DFT results

ωB97M-V//ωB97X-D3(BJ) gives the encounter complex of SnCl₄ and (CH₃)₃CNH₂ in the gas-phase protolysis yielding Sn((CH₃)₃CNH)Cl₃ and HCl (calculated as a singlet) (remark: not checked against measurements) an enthalpy at 298 K relative to the separated reactants of -65.9 kJ/mol.
PBEsol ΔSCF on HSE06 geometries predicts that a Si atom (bonded to 3 Si at 2.36 to 2.38 Å and 1 Ge at 2.42 Å; 5.6 Å from the defect's centre; 1.7 Å into the Si0.75Ge0.25 from the Si0.75Ge0.25/SiO2 interface at the channel's upper face) at interstitial H (charge 0; spin moment 1 μB; 1.4 Å into the amorphous SiO2 from the Si0.75Ge0.25/SiO2 interface at the channel's upper face) in a stack of HfO₂/SiO₂/strained-Si₀.₇₅Ge₀.₂₅(001) stack (Si in-plane lattice parameter) (remark: atoms' shifts narrowly missed their lab check; one small model of the interface; the alloy is an ordered stand-in; the mean of any spin-split line; the frozen core made Si's shifts 12% too large in test molecules) has a core-level Si 2p binding-energy shift (relative to the mean line inside the Si0.75Ge0.25 without the defect) of -0.09 eV.
r²SCAN+rVV10 predicts that an antipolar o-Hf₀.₅Zr₀.₅O₂ (100) film (Pbca, freestanding, 6 cation layers thick) (10.0 × 5.2 × 5.1 Å cell setting, Hf/Zr ordered in alternate layers, substitutional NH on 2 O site(s) per 27 Å² of each surface) (remark: not checked against measurements; the bare film is only metastable) has an energy change from the bare film (per O replaced by NH, taking up NH3 and giving off H2O, negative if favorable) of 0.906 eV.
HSE06 predicts that Ni_Al in wurtzite aluminum nitride (P6₃mc) (charge -1, spin 1, about Cs symmetry, nucleus: N with 3 Al at 1.83 to 1.86 Å and 1 Ni at 2.01 Å, 2.01 Å from the atom with the most spin, mean of 2 alike) has a principal ¹⁴N hyperfine value (smallest in size) of 3.36 MHz, a principal ¹⁴N hyperfine value (middle in size) of 4.00 MHz, a principal ¹⁴N hyperfine value (largest in size) of 8.43 MHz and a core-polarization part of the isotropic ¹⁴N hyperfine coupling of -1.28 MHz.
HSE06 ΔSCF on r²SCAN+rVV10 geometries predicts that an O atom (in C3H9O4Si; bonded to C and Si; accepting an H bond from O) of the adsorbed product of the step O-SiHMe(OEt)* + O3 → O-SiH(OEt)(OOOMe)* (earlier: SiHMe(OEt)2 binds at O-H and loses OEt as EtOH) on α-cristobalite SiO₂(101) surface with 4.9 single silanol groups per nm² (adsorption density 0.61 nm⁻²) (remark: not checked against measurements; the product may have lower forms) has a core-level O 1s binding-energy shift (relative to O bonded to C and Si in gaseous SiHMe(OEt)2) of 0.54 eV.
HSE06 gives C_O in monoclinic hafnia (Wyckoff 4e, neighbour shell 3 × Hf + 1 × O, d_avg = 2.19 Å) (remark: an unsure finite-size correction; the host's gap may be too narrow) a transition level above valence band (+6/+4) of 2.20 eV and a transition level below conduction band (+6/+4) of 3.52 eV.
HSE06 predicts that B on Si's site with added H near the interface of pseudomorphic Si0.75Ge0.25 on Si(001) (distance from interface 1 into the Si₀.₇₅Ge₀.₂₅: 3.4 Å) (remark: one site in one model; not checked against measurements) has a binding energy (positive if bound) relative to a free H atom (Fermi level at the VBM of Si0.75Ge0.25) of 2.01 eV, a binding energy (positive if bound) relative to a free H atom (Fermi level at mid-gap of Si0.75Ge0.25) of 1.56 eV and a binding energy (positive if bound) relative to a free H atom (Fermi level at the CBM of Si0.75Ge0.25) of 1.10 eV.
DD-PBE0 on r²SCAN geometries predicts that Ag_i in amorphous Zr₂Al₂O₇ (q = +1, midgap Fermi level, mean over the most stable site in each supercell) (remark: not checked against measurements; a learned potential made the glass) has a solution energy (against a free Ag atom) of -0.79 eV.
HSE06 predicts that Zn_Ga-Si_Ga in beta-gallium(III) oxide (charge +1, spin 1/2, on the Ga site with 4 O at a mean 1.84 Å and the Ga site with 4 O at a mean 1.84 Å, about C1 symmetry, nucleus: Ga with 4 O at 1.81 to 1.91 Å, 1.91 Å from the atom with the most spin) (remark: the isotropic part lacks core polarization) has a principal ⁶⁹Ga hyperfine value (smallest in size) of -65.0 MHz, a principal ⁶⁹Ga hyperfine value (middle in size) of -66.7 MHz and a principal ⁶⁹Ga hyperfine value (largest in size) of -68.8 MHz.
LAK on r²SCAN geometries predicts that an O atom (bonded to 1 Ga and 3 Zn; 3.06 Å from the defect) at interstitial H (charge -1; as a hydroxyl; nearest metals Ga at 2.3 Å, Zn at 2.4 Å, Zn at 2.7 Å, In at 2.8 Å and Ga at 2.8 Å) in amorphous In-Ga-Zn-O (In:Ga:Zn = 1:3:2) (remark: such values missed their lab check; a learned potential made the glass; metals trap two of the electrons, and in HSE06 such forms are almost never as stable as charge +1; includes a lasting rearrangement of the glass) has a quadrupole coupling C_Q of ¹⁷O of 2.16 MHz.
RPBE//rev-vdW-DF2 predicts that the reaction CoH(PF3)4* → Co(PF3)4* + H* on Si-terminated CoSi2(111) precovered with 6.1 Si per nm² (1.49 nm² cell) (remark: the surface itself rearranges; the barrier may be too low, as DFT didn't follow the whole path) has a reverse activation barrier from the separately adsorbed products of 1.44 eV.
transition-state theory on r²SCAN+rVV10 gives a single silver adatom on the chlorine-terminated (111) surface of silicon (one chlorine atom per top-layer atom) (remark: this method missed its lab check on barriers; may depend on the cell and k-mesh) a rate per path of hopping in the easiest direction (25 °C) of 8.8e+09 s⁻¹, a rate per path of hopping in the easiest direction (100 °C) of 2.5e+10 s⁻¹ and a rate per path of hopping in the easiest direction (250 °C) of 8.6e+10 s⁻¹.
r²SCAN+rVV10 gives α-In₂Se₃-type In₂SSe₂ QL, atomic order S-In-Se-In-Se (bottom first) (the polar form is the one with its fourfold metal below, uniform polarization reversal at fixed lattice, at the transition state) (remark: not checked against measurements) a shortest In-S distance (In with 6 neighbors) of 2.54 Å, a longest In-S distance (In with 6 neighbors) of 2.59 Å, a shortest In-Se distance (In with 6 neighbors) of 2.82 Å, a longest In-Se distance (In with 6 neighbors) of 3.05 Å, a shortest In-Se distance (In with 4 neighbors) of 2.52 Å and a longest In-Se distance (In with 4 neighbors) of 2.64 Å.
r²SCAN gives platinum dialuminide (PtAl₂) (Fm3̄m) (fluorite structure, uniaxial tension along [110], all other stress components relaxed) (remark: past the first instability in r2SCAN) a true tensile stress (at 17.5% tensile strain) of 23.9 GPa.
PBEsol on r²SCAN geometries gives Ru_i in amorphous CaMgSi₂O₆ (ε_F = E_g/2, referenced to the VBM) (remark: not checked against measurements; a learned potential made the glass) a most stable charge state of 2 e.
r²SCAN+rVV10 predicts that the band of the rock of CH3 bonded to Al (the higher in wavenumber of 2 such; 2 modes per cell) at the reacting site after the step O-SiMe3* + AlMe3 → O-AlMe2* + SiMe4 (earlier: SiMe3(NMe2) binds at O-H and loses NMe2 as HNMe2) on (0001)-oriented α-Al₂O₃ with a hydroxylated surface (15.3 bridging OH sites/nm²) (lateral cell size 1.4 nm²) (remark: the product may have lower forms) has a share of the named motion in the band of 50 %.